Simulation summary

In1 Pd2 Sb1 (space group Pmn21) | PET-OMat-S (machine-learned potential) | K0: 91 GPa
ordered In0.5Ga0.5Al2BP4 (space group Pm) | PET-OMat-S (machine-learned potential) | K0: 89 GPa
GaAlO3 (space group R32) | SevenNet-l3i5+D3(BJ) (machine-learned potential) | K0: 221 GPa
Cs4H4Se3SO16 (space group P1) | SevenNet-0 (machine-learned potential) | K0: 11 GPa